hydroxylated (101) face of α-cristobalite (SiO₂) bearing 4.9 Q³ silanols per nm², etch step (*NH)SiF2(CH3) + HF(g) + NH3(g) → *NH2 + NH3(g) + SiF3(CH3)(g) (HF breaking the last Si-N back bond, with NH3 as the proton's relay), 1.63 nm² cell by r²SCAN+rVV10 (remark: this method missed its lab check on barriers; a lower path may exist) → transition-state energy (relative to the separated reactants) -1.16 eV, reverse barrier (from an intermediate) 0.30 eV
dimerized Si(100)-(2×1) with one NH₂ at the same end of every dimer in the row and one H at the opposite end, etch step (*Si)2(*SiH)Si(NH2) + HCl(g) → (*Si)2(*SiH)SiCl + NH3(g) (HCl replacing NH2), 1.18 nm² cell by HSE06-D3(BJ)//r²SCAN+rVV10 with a ωB97M-V cluster correction (remark: r2SCAN+rVV10 missed its lab check on barriers; a higher saddle may lie on the way; the saddle covers only a later part of the step) → transition-state energy (relative to the separated reactants) -0.49 eV
amorphous GeSe, reaction Ge-Se + CH3OH → Ge-OCH3 + H-Se of one molecule with one Ge-Se bond, at one 2.41 Å bond picked for a low transition state and for a low product, with the attacked Ge bonded to 1 Se and 3 Ge, and the leaving Se to 2 Ge at an angle of 113° to the bond by r²SCAN+rVV10 (remark: barely checked against measurements; a learned potential made the glass; probably about 0.2 eV too low, to judge by coupled cluster on molecules; the attacked bond doesn't fully break) → transition-state energy (relative to the free gas and the empty glass) 0.87 eV, activation barrier (from the molecule's lowest state beside the bond) 1.64 eV
amorphous SiO2 with one OH group to six Si (modelled as Si36O75H6), reaction Si-O + CH3OH → Si-OCH3 + H-O of one molecule with one Si-O bond, at one 1.64 Å bond picked as typical, with the attacked Si bonded to 4 O, and the leaving O to 2 Si at an angle of 132° to the bond by r²SCAN on r²SCAN+rVV10 geometries (remark: barely checked against measurements; the glass is a bond-switching model; probably about 0.2 eV too low, to judge by coupled cluster on molecules; leaves out any barrier to the bond's final parting; includes a lasting rearrangement of the glass) → transition-state energy (relative to the free gas and the empty glass) 1.94 eV
amorphous MgSiO3, reaction Mg-O + NH3 → Mg-NH2 + H-O of one molecule with one Mg-O bond, at one 1.88 Å bond picked for a low product, with the attacked Mg bonded to 4 O, and the leaving O to 1 Si and 2 Mg at angles of 118° and 119° to the bond by rev-vdW-DF2 on r²SCAN+rVV10 geometries (remark: barely checked against measurements; a learned potential made the glass; other bonds change too; probably about 0.2 eV too low, to judge by coupled cluster on molecules; the search is unsure in glasses with a metal; the attacked bond doesn't fully break) → transition-state energy (relative to the free gas and the empty glass) 0.94 eV, activation barrier (from the molecule's lowest state beside the bond) 2.07 eV
borophosphosilicate glass (BPSG) with 3 B and 2 P atoms per 14 Si atoms (Si₂₈B₆P₄O₇₅ cell), reaction B-O + CH3OH → B-OCH3 + H-O of one molecule with one B-O bond, at one 1.38 Å bond picked for a low transition state, with the attacked B bonded to 3 O, and the leaving O to 1 B and 1 Si at an angle of 127° to the bond by r²SCAN on r²SCAN+rVV10 geometries (remark: barely checked against measurements; the glass is a bond-switching model; probably about 0.2 eV too low, to judge by coupled cluster on molecules) → transition-state energy (relative to the free gas and the empty glass) 0.67 eV, activation barrier (from the molecule's lowest state beside the bond) 0.98 eV
Ta₃N₅ (amorphous), reaction Ta-N + H2 → Ta-H + H-N of one molecule with one Ta-N bond, at one 2.15 Å bond picked as typical, with the attacked Ta bonded to 6 N, and the leaving N to 4 Ta at angles of 77°, 103° and 163° to the bond by r²SCAN on r²SCAN+rVV10 geometries (remark: barely checked against measurements; a learned potential made the glass; probably about 0.2 eV too low, to judge by coupled cluster on molecules; the search is unsure in glasses with a metal; the attacked bond doesn't fully break) → transition-state energy (relative to the free gas and the empty glass) 1.89 eV
GeO₂ (amorphous), reaction Ge-O + CH3OH → Ge-OCH3 + H-O of one molecule with one Ge-O bond, at one 1.74 Å bond picked as typical, with the attacked Ge bonded to 4 O, and the leaving O to 2 Ge at an angle of 126° to the bond by PBE0-D3(BJ) on r²SCAN+rVV10 geometries (remark: barely checked against measurements; a learned potential made the glass; probably about 0.2 eV too low, to judge by coupled cluster on molecules; the highest of 2 saddles) → transition-state energy (relative to the free gas and the empty glass) 1.07 eV
amorphous As2Se3, reaction Se-Se + H2 → Se-H + H-Se of one molecule with one Se-Se bond, mean over 3 typical bonds by PBE0-D3(BJ) on r²SCAN+rVV10 geometries (remark: barely checked against measurements; a learned potential made the glass; probably about 0.2 eV too low, to judge by coupled cluster on molecules; many such bonds gave no path) → transition-state energy (relative to the free gas and the empty glass) 1.68 eV, activation barrier (from the molecule's lowest state beside the bond) 1.43 eV
Y₂Si₂O₇ (amorphous), reaction Si-O + NH3 → Si-NH2 + H-O of one molecule with one Si-O bond, lowest found in a search over such bonds by PBE0-D3(BJ) on r²SCAN+rVV10 geometries (remark: barely checked against measurements; a learned potential made the glass; probably about 0.2 eV too low, to judge by coupled cluster on molecules; the search is unsure in glasses with a metal; the attacked bond doesn't fully break) → transition-state energy (relative to the free gas and the empty glass) 0.35 eV
amorphous Y2O3, reaction Y-O + H2 → Y-H + H-O of one molecule with one Y-O bond, at one 2.32 Å bond picked for a low transition state, with the attacked Y bonded to 6 O, and the leaving O to 3 Y at angles of 96° and 131° to the bond by PBE0-D3(BJ) on r²SCAN+rVV10 geometries (remark: barely checked against measurements; a learned potential made the glass; other bonds change too; probably about 0.2 eV too low, to judge by coupled cluster on molecules; the search is unsure in glasses with a metal) → transition-state energy (relative to the free gas and the empty glass) 0.16 eV
SiOₓ glass (x = 1.75, simulated as Si₄₀O₇₀), reaction Si-O + HCl → Si-Cl + H-O of one molecule with one Si-O bond, at one 1.65 Å bond picked for a low transition state, with the attacked Si bonded to 3 O and 1 Si, and the leaving O to 2 Si at an angle of 146° to the bond by rev-vdW-DF2 on r²SCAN+rVV10 geometries (remark: barely checked against measurements; the glass is a bond-switching model; probably about 0.2 eV too low, to judge by coupled cluster on molecules) → transition-state energy (relative to the free gas and the empty glass) 0.76 eV, activation barrier (from the molecule's lowest state beside the bond) 1.19 eV
WO₃ (amorphous), reaction W-O + H2 → W-H + H-O of one molecule with one W-O bond, at one 1.83 Å bond picked as typical, with the attacked W bonded to 6 O, and the leaving O to 2 W at an angle of 112° to the bond by rev-vdW-DF2 on r²SCAN+rVV10 geometries (remark: barely checked against measurements; a learned potential made the glass; its cells are open ones, with large voids; probably about 0.2 eV too low, to judge by coupled cluster on molecules; the search is unsure in glasses with a metal; reducing the cations instead may be far more favourable; the attacked bond doesn't fully break) → transition-state energy (relative to the free gas and the empty glass) 1.65 eV, activation barrier (from the molecule's lowest state beside the bond) 1.75 eV